DFT results

Calculations on a single Pt atom adsorbed on Zr(0001) with PBEsol yield a shortest distance to an Zr atom at the most stable adsorption site of 2.59 Å, a height above the topmost atom of the clean surface at the most stable adsorption site of 1.78 Å and an abs(ms) of the adatom from Hirshfeld partitioning, lowest-energy adsorption site of 0.00 μ_B.